DFT results

With r2SCAN, we obtain for monoclinic Mg2SnNb2O8 (space group C2/c, #15) a 5s-projected electron count per Sn site in the occupied bands of 1.8, a centre of gravity of the occupied Sn 5s states with respect to the top of the valence band of -3.70 eV, a 5p-projected electron count per Sn site in the occupied bands of 0.8, a centre of gravity of the occupied Sn 5p states with respect to the top of the valence band of -4.60 eV, a 4d-projected electron count per Nb site in the occupied bands of 2.5 and a centre of gravity of the occupied Nb 4d states with respect to the top of the valence band of -4.85 eV.
With r2SCAN, we obtain for triclinic Cu4Au3Ga4 (space group P1, #1) a 4p-projected electron count per Ga site in the occupied bands of 2.4 and a Ga 4p-band center vs. E_F (occupied states) of -4.35 eV.